{"formula": "tetragonal CaTiO3", "sg": "No. 99", "xc": "rev-vdW-DF2", "electron effective mass m* [m_e]": 0.63}
{"formula": "C4Br6", "sg": "C2/m", "xc": "DFT (LDA)", "remark": "doubtful", "electron effective mass m* [m_e]": 1.70}
{"formula": "hexagonal Sb2O3", "sg": "No. 186", "case": "at 4 GPa", "xc": "DFT-PBEsol", "electron effective mass m* [m_e]": 0.36}
{"formula": "monoclinic CaHfSiO5", "sg": "No. 15", "xc": "MS2", "electron effective mass m* [m_e]": 0.56}
{"formula": "cubic Rb2SeI6", "sg": "No. 225", "xc": "TASK", "electron effective mass m* [m_e]": 0.35}
{"formula": "rhombohedral Pb4CdS5", "sg": "No. 166", "xc": "DFT-r2SCAN", "remark": "doubtful", "electron effective mass m* [m_e]": 0.28}
{"formula": "cubic Ag3VTe4", "sg": "No. 215", "xc": "TASK", "electron effective mass m* [m_e]": 3.73}
{"formula": "triclinic Sc4Ta2O11", "sg": "No. 2", "xc": "DFT-r2SCAN", "electron effective mass m* [m_e]": 2.49}
{"formula": "LiScTi2O6", "sg": "R3", "xc": "vdW-DF-C09", "electron effective mass m* [m_e]": 1.63}
{"formula": "C8H8BrNO2", "sg": "P21", "case": "+6.75% shear strain between [100] and [010]", "xc": "DFT-r2SCAN", "remark": "doubtful", "electron effective mass m* [m_e]": 4.67}
{"formula": "trigonal SiC", "sg": "No. 156", "xc": "GFN1-xTB (tight binding)", "electron effective mass m* [m_e]": 0.60, "experiment": "SiC (phase not stated): electron mass 0.6 m_e"}
{"formula": "monoclinic CuNCO", "sg": "No. 8", "case": "+1.2% uniaxial strain along [010]", "xc": "TASK", "remark": "doubtful", "electron effective mass m* [m_e]": 2.01}